DFT results

Sn2SiTe6 (P63/mcm) / r2SCAN+rVV10 / ΔH_f 0.0 eV atom⁻¹
tetragonal LiBe2BO4 (I-4, tetragonal) / HSE06 / theoretical direct band gap 8.52 eV
Ta2Ni4Ir3Se (I4/mmm) / r2SCAN+rVV10 / density 14.41 g cm⁻³ / E_hull (compound itself excluded from the hull) 39 meV/atom / atomisation energy per atom 6.67 eV atom⁻¹ / DOS(E_F) 0.48 per eV per atom
hexagonal Sn (P6_122, hexagonal), spin-unpolarized / r²SCAN / theoretical energy gap 0.8 eV [observed: Sn (α): band gap 0.0 eV (0 K, direct)]